V₃TcB₄ (Pmm2, orthorhombic), (110)-oriented surface
functional: r2SCAN meta-GGA
surface energy σ: 3.04 J/m^2

SmZnSb2 (C2221), (041) surface
functional: r2SCAN meta-GGA
remark: perhaps lowered by a distortion
surface energy σ: 0.49 J/m^2

KNaLaNbO$_{5}$(001) (P4/nmm)
functional: r2SCAN meta-GGA
surface energy σ: 0.62 J/m^2

Ag$_{2}$W$_{2}$O$_{7}$(011) (P-1)
functional: r2SCAN meta-GGA
surface energy σ: 0.46 J/m^2

Sc$_{2}$Ir$_{6}$B(311) (Fm-3m)
functional: r2SCAN meta-GGA
surface energy σ: 2.86 J/m^2

Mn$_{4}$Fe$_{3}$Al(133) (Fmmm)
functional: r2SCAN meta-GGA
surface energy σ: 2.03 J/m^2

spinel ZnIn$_{2}$O$_{4}$(210) (Fd-3m)
functional: r2SCAN meta-GGA
surface energy σ: 1.34 J/m^2

tetragonal scheelite BiVO$_{4}$(101) (I4$_{1}$/a)
functional: r2SCAN meta-GGA
surface energy σ: 0.42 J/m^2

Sr$_{2}$Ga(001) (C2/m)
functional: r2SCAN+rVV10
surface energy σ: 0.39 J/m^2

MgCdZn2Te4 (I-4), (102) surface
functional: r2SCAN+rVV10
surface energy σ: 0.42 J/m^2

Mg$_{3}$MnO$_{4}$(021) (Cmmm)
functional: r2SCAN+U
surface energy σ: 0.97 J/m^2

Ga$_{4}$SnSe$_{7}$(100) (Pc)
functional: r2SCAN+rVV10
surface energy σ: 0.42 J/m^2